Simulation summary

| Crystal | Space group | Case | Theory | Remark | Result |
|---|---|---|---|---|---|
| aminated monoclinic HfO2(001), with 3.8 bridging NH2 and 3.8 bridging OH per nm² | - | surface Hf atom (bonded to 5 O and N, and to Cl of the adsorbate; 1.3 Å below the adsorbate-free surface's top heavy atom) beside intact adsorbed Cl2, coverage 0.95 per nm² | r2SCAN ΔSCF on r2SCAN+rVV10 geometries | its lab check passed, but had no case like this; the surface is metastable, as it has a lower form; its calibration, in a metal, may not carry over; at best metastable, as a reacted form is lower; a bond of the surface opens; less sure for a transition metal in a compound | core-level Hf 4f7/2 binding energy (from the vacuum level of the adsorbate-free surface, calibrated to one measured line) 20.68 eV |
| (111) surface of germanium with every outermost atom terminated by a single hydrogen atom | - | etch step (*Ge)GeF3 + HF(g) → *GeH + GeF4(g) (HF breaking the last Ge-Ge back bond), in-plane cell area of 1.25 nm² | r2SCAN+rVV10 | - | length of the new Ge-H bond in the product 1.54 Å |
| the reaction SiCl3N(C(CH3)(NCH(CH3)2))(CH(CH3)2)* → iPr-amd* + SiCl3* on Ni/Si-terminated NiSi(010) (axes b < a < c) | - | iPr-amd: N,N'-diisopropylacetamidinate | r2SCAN+rVV10//rev-vdW-DF2 | not checked against measurements; a lower, chelated state may have been missed | reaction energy (each species adsorbed separately) -1.57 eV |
| amorphous InGaO_x (In/Ga = 3/1) | - | O atom (bonded to 1 In and 2 Ga; 3.60 Å from the defect) at an O vacancy (charge +2; the missing O was bonded to 2 In and 2 Ga; nearest metals Ga at 2.0 Å, Ga at 2.1 Å, In at 2.6 Å, In at 2.7 Å and In at 3.6 Å) | r2SCAN | such values missed their lab check; a learned potential made the glass | quadrupole coupling C_Q of ¹⁷O 2.99 MHz; field-gradient asymmetry η 0.55 |
| hydroxylated α-Al₂O₃(0001), with 15.3 bridging OH per nm² | - | reaction O-H* + O-Ge(OH)3* → (O)2Ge(OH)2* + H2O (condensation; following O-H* + GeCl4 → O-GeCl3* + HCl and then O-GeCl3* + H2O → O-GeCl2(OH)* + HCl and then O-GeCl2(OH)* + H2O → O-GeCl(OH)2* + HCl and then O-GeCl(OH)2* + H2O → O-Ge(OH)3* + HCl; the grafted Ge is bonded to one O and two OH of the surface), simulation cell of area 1.37 nm² | r2SCAN+rVV10 | - | highest occupied level of the slab (before the step, relative to vacuum) -6.06 eV; lowest unoccupied level of the slab (before the step, relative to vacuum) -0.92 eV; highest occupied level of the slab (after the step, with any gaseous product gone, relative to vacuum) -6.07 eV; lowest unoccupied level of the slab (after the step, with any gaseous product gone, relative to vacuum) -1.06 eV |
| 6-layer WSe₂ with AbA BcB CaC AbA BcB AbA stacking | - | stacking sequence read from the bottom up, capital letters denote anions | r2SCAN+rVV10 | - | spacing between the facing atomic planes of layers 1 and 2 (from the bottom) 3.276 Å; spacing between the facing atomic planes of layers 2 and 3 (from the bottom) 3.268 Å; spacing between the facing atomic planes of layers 3 and 4 (from the bottom) 3.267 Å; spacing between the facing atomic planes of layers 4 and 5 (from the bottom) 3.267 Å; spacing between the facing atomic planes of layers 5 and 6 (from the bottom) 3.275 Å |
| [ReO₃(C₂H₄NO₂)(H₂O)](aq) | - | distorted octahedral, singlet, ligand bound by 1 amine N and 1 carboxyl O; ligand, in any protonation state: glycinate | B3LYP-D4/C-PCM with no outer waters | - | bond length from Re to the ligand's carboxyl O 2.069 Å; bond length from Re to the ligand's amine N 2.271 Å; shortest bond length from Re to oxo 1.712 Å; longest bond length from Re to oxo 1.725 Å; bond length from Re to water 2.329 Å |
| amorphous GaZnO_x (Ga/Zn = 1/5) | - | O atom (bonded to 4 Zn; 3.31 Å from the defect) at an O vacancy (charge +2; the missing O was bonded to 4 Zn; nearest metals Zn at 2.0 Å, Zn at 2.2 Å, Zn at 2.6 Å, Zn at 2.9 Å and Zn at 3.3 Å) | r2SCAN | not checked against measurements; a learned potential made the glass; without the cell's charged background, about 0.2 eV higher per unit of positive charge; with the core hole its sign may differ | initial-state O 1s binding-energy shift (relative to its element's mean in the defect-free film) 0.31 eV; initial-state O 1s binding-energy shift (relative to the same atom without the defect) 0.61 eV |
| bare MgO(100) slab | - | one impact of a neutral 5 eV H atom, incident along the normal, aimed at a point 0.1 Å from the highest Mg atom, on a line that passes 0.10 Å from Mg at the top and 0.09 Å from O 2.1 Å below the top, slab at 0 K, at the moment of the greatest force on the projectile | r2SCAN | not checked against measurements; one trajectory, not a mean | potential energy (relative to the slab at rest and the projectile far away) 4.78 eV |
| HZO | Pc | Mg substitutional on Hf complexed with interstitial H, M_tot = 1 μ_B at q = -2, M_tot = 0 μ_B at q = -3 | DD-r2SCAN | one charge is never the lowest (negative U); the pair isn't bound at some charges | mass-weighted displacement ΔQ between the charge states (-2/-3) 5.50 amu^½ Å; largest displacement of an atom between the charge states (-2/-3) 0.77 Å |
| gaseous Ge(NCO)4 | - | name: tetrakis(isocyanato)germane | G0W0@ωB97X-D3(BJ)//ωB97X-D3(BJ) | not checked against measurements | binding energy of occupied level 9 (counted from the highest, with levels of like energy grouped) 22.7 eV; binding energy of occupied level 10 (counted from the highest, with levels of like energy grouped) 29.6 eV; binding energy of occupied level 11 (counted from the highest, with levels of like energy grouped) 30.1 eV; binding energy of occupied level 12 (counted from the highest, with levels of like energy grouped) 34.8 eV |
| AlN (0001) face with adsorbed fluorine (F/top-layer Al atomic ratio = 0.75) | - | surface Al atom (bonded to 3 N, and to O of the adsorbate; 1.8 Å below the adsorbate-free surface's top heavy atom; Al-N 1.88 to 1.89 Å, Al-adsorbate O 1.77 Å) beside intact adsorbed acetylacetone (enol), θ = 1.00 nm⁻² | HSE06 ΔSCF on r2SCAN+rVV10 geometries | its lab check passed, but had no case like this; the slab has an unscreened polarization field; the slab's own field lowers the top's lines by roughly 0.55 eV against the substrate's; its calibration, in a metal, may not carry over; a bond of the surface opens | core-level Al 2p3/2 binding energy (from the vacuum level of the adsorbate-free surface, calibrated to one measured line) 80.07 eV |